Calculated properties

Compound; Case; Method; Remark; Interatomic force constant along the bond axis, from the Cartesian Hessian [eV/Å²]; Portion of the band attributable to the stated motion [%]
InGaZnO₄ (amorphous, surface OH: 6.9 nm⁻²); "band of the In-O stretch of OH bonded to In and Zn (mixed with the Al-O stretch of O bonded to Al, Ga and In; Ga-O stretch of O bonded to Al, Ga and In; 2 modes per cell) at the reacting site after the step O-H* + O-AlMe2* → (O)2AlMe* + CH4 (earlier: AlMe3 monomer binds at O-H and loses Me as CH4), computational cell 1.2 nm² in area"; r2SCAN+rVV10; "one small patch, and a learned potential made the glass; noisy force constants; the product may have lower forms"; 9.9; 40